Computed values

Task: estimate the HSE06-D3(BJ)//r²SCAN+rVV10 result for the etch step (*Si)GeH2Cl → *SiH + GeHCl(g) (GeHCl leaving) on H-terminated Si(111) (one H per surface Si atom) (periodic slab with a lateral area of 1.15 nm²) (remark: its k-points omit Γ, so the gap may be too wide; the saddle covers only part of the step).
Answer: theoretical transition-state bandgap of the thin slab with surface states 1.85 eV

Task: estimate the r²SCAN+rVV10 result for the etch step (*O)SiF3 + PF3(g) → *OPF2 + SiF4(g) (PF3 breaking the last Si-O back bond; once the site has reacted with 2 HF) on OH-terminated SiO2(101) (α-cristobalite, single silanols, 4.9 OH nm⁻²) (periodic slab with a lateral area of 1.63 nm²).
Answer: theoretical electronic gap of the starting thin slab model, counting surface states 6.63 eV and theoretical band gap Eg of the thin slab after reaction (surface states included, any gas-phase product removed) 5.98 eV